- Y4Zn3Sn (R-3m): PET-OMAD-S (machine-learned potential) elastic constant C44 26.75 GPa, Poisson's ratio (Hill average) 0.299, longitudinal speed of sound in a polycrystal 4.040 km/s, transverse speed of sound in a polycrystal 2.164 km/s, elastic Debye temperature 253.9 K
- RuPd3Si2Ge2 (Pm): LDA (remark: doubtful: it includes the strain energy of another functional's geometry) formation energy -0.53 eV per atom
- Y5Ge3O (P63/mcm), Sc substituting for Y (8-fold site), 1 in 20: HSE06 (remark: doubtful: it includes the strain energy of another functional's geometry) substitution energy -0.04 eV
- Sc2NbSi2 (P4/mbm), W substituting for Nb, 1 in 6: r2SCAN substitution energy 0.55 eV